Calculations on tetragonal Tl2TaSBr5 [I4mm] with PET-OMAD-S (machine-learned potential) yield a mean atomic volume of 29.2 A^3/atom.
With DFT (r2SCAN), we obtain for monoclinic BaAl2ZrO6 [P21/c] (P = 2.5 GPa) a mean atomic volume of 13.4 A^3/atom.
Calculations on tetragonal VAgCd2 [P4/mmm] with LAK yield a mean atomic volume of 20.3 A^3/atom.
Calculations on cubic Sc2Hg3Sb4 [P-43m] (uniaxial strain ∥ [110]: +2.4%) with DFT (PBEsol) yield a mean atomic volume of 31.1 A^3/atom.